DFT results

[transition-state theory on r2SCAN+rVV10] a-SiO2 (4.1 OH/nm²), reaction O-H* + AlMe2(OiPr) → O-AlMe2* + iPrOH (AlMe2(OiPr) = isopropoxodimethylaluminium), 1.45 nm² cell, gas at 10 Pa (remark: not checked against measurements; an upper limit; one patch of a glass that a learned potential made; the slab has a lower form): Ea for desorption of the gaseous product (Arrhenius, 250 °C) = 0.82 eV, log10 of the frequency factor for desorption of the gaseous product in s⁻¹ at 250 °C = 17.0, log10(k_des/s⁻¹) of the gaseous product at 250 °C = 9.1
[transition-state theory on rev-vdW-DF2//r2SCAN+rVV10] OH- and NH-terminated β-Si3N4(0001) (6.0 OH/nm², 6.0 NH/nm²), reaction O-H* + Hf(OiPr)4 → O-Hf(OiPr)3* + iPrOH (Hf(OiPr)4 = tetraisopropoxohafnium), 1.50 nm² cell, gas at 10 Pa (remark: not checked against measurements; the slab has a lower form): Ea for desorption of the gaseous product (Arrhenius, 250 °C) = 0.66 eV, log10(k_des/s⁻¹) of the gaseous product at 250 °C = 12.3